Calculated properties

Within PET-OMat-S+D3(BJ) (machine-learned potential), B1 K3 P2 (#15) is found to have a ΔHf of -0.42 eV/atom.
Within PET-OMat-S (machine-learned potential), Co3Pd2Ni3 (R3m) is found to have a ΔHf of 0.07 eV/atom.
C3 Hf1 Si2 (#44) was studied in PBEsol, where its ΔHf equals -0.08 eV/atom.
Within LDA, Ba3 Ga3 Mn3 Pd2 Pt1 (#8) (remark: doubtful: it includes the strain energy of another functional's geometry) is found to have a ΔHf of -0.19 eV/atom.